First-principles data

With ωB97M(2)//PBE0-D3(BJ), we obtain for the gas-phase reaction Al(CH3O)Cl2 → AlHCl2 + HCHO (remark: not checked against measurements) a reaction enthalpy at 298 K of 209.4 kJ/mol. With LDA, we obtain for polar orthorhombic (Pca21) HfO2 with Al on 6.25% of the cation sites and Nb on 6.25% of the cation sites (stress-free, one quasi-random Hf28Al2Nb2O64 cell) (remark: not checked against measurements) a mean optical permittivity of 5.21. Calculations on the reaction Mo((CH3)3CN)(N(CH3)2)* → Mo((CH3)3CN)* + N(CH3)2* on Mo(111) with RPBE//rev-vdW-DF2 (remark: this method puts whole depositions too far uphill) yield a reaction energy (each species adsorbed separately) of 0.51 eV. Calculations on a C atom (bonded to 3 H and Si; one of 3 alike) of intact adsorbed SiMe3Cl on clean NiSi(010) surface (indexed in Pnma with b as the shortest axis) (coverage 0.89 per nm²) with PBEsol ΔSCF on r2SCAN+rVV10 geometries (remark: not checked against measurements; the thin slab distorts; the surface is metastable, as it has a lower form; at best metastable, as a reacted form is lower; the hole is probably overscreened in this small cell) yield a core-level C 1s binding-energy shift (relative to C bonded to 3 H and Si in gaseous SiMe3Cl, after adding the adsorbate-free surface's work function) of -0.91 eV.